Simulation summary

[PET-MAD-S 1.6 (machine-learned potential)] SrPdF6 [Fm-3m, No. 225], ε_biax = +1% in the (001) plane (remark: without LO-TO splitting): highest optical phonon frequency at Γ = 594 cm⁻¹
[r2SCAN] CaHN [I4mm, No. 107] (remark: without LO-TO splitting): highest optical phonon frequency at Γ = 3385 cm⁻¹
[LDA] hcp Fe (remark: without LO-TO splitting): highest optical phonon frequency at Γ = 351 cm⁻¹
[PBEsol] ordered WNbSi3.5Ge0.5 [I4mm, No. 107] (remark: without LO-TO splitting): highest optical phonon frequency at Γ = 399 cm⁻¹
[r2SCAN] Ni2PbO4 [Fd-3m, No. 227] (remark: without LO-TO splitting): highest optical phonon frequency at Γ = 568 cm⁻¹
[GFN1-xTB (tight binding)] Pb4SSe2Te [R3m], at 2 GPa (remark: without LO-TO splitting): highest optical phonon frequency at Γ = 273 cm⁻¹
[PBEsol+D3] Li2GeSe3 [Imm2, No. 44] (remark: without LO-TO splitting): highest optical phonon frequency at Γ = 400 cm⁻¹
[PET-OMat-S (machine-learned potential)] In5PN2Sb2 [C2/m, No. 12] (remark: without LO-TO splitting): highest optical phonon frequency at Γ = 369 cm⁻¹
[LDA] ordered In0.75Ga0.25Se0.5S0.5 [R3m, No. 160], under 6 GPa (remark: without LO-TO splitting): highest optical phonon frequency at Γ = 324 cm⁻¹
[r2SCAN] BaLaS2F [P4/nmm], -0.5% biaxial strain in the (100) plane (remark: without LO-TO splitting): highest optical phonon frequency at Γ = 373 cm⁻¹
[PET-MAD-S 1.6 (machine-learned potential)] TlCdInCl6 [P312] (remark: without LO-TO splitting): highest optical phonon frequency at Γ = 272 cm⁻¹
[PBEsol] WRu3N4 [Pmm2, No. 25] (remark: without LO-TO splitting): highest optical phonon frequency at Γ = 712 cm⁻¹
[PBEsol] TaIr2 [Cmcm, No. 63] (remark: without LO-TO splitting): highest optical phonon frequency at Γ = 189 cm⁻¹
[PET-OMAD-S (machine-learned potential)] Zr3Pd4As4 [I-42m, No. 121] (remark: without LO-TO splitting): highest optical phonon frequency at Γ = 238 cm⁻¹
[r2SCAN] BaMg2SbBi [P3m1, No. 156] (remark: without LO-TO splitting): highest optical phonon frequency at Γ = 239 cm⁻¹
[WC] SrCuSeF [P4/nmm, No. 129] (remark: without LO-TO splitting): highest optical phonon frequency at Γ = 298 cm⁻¹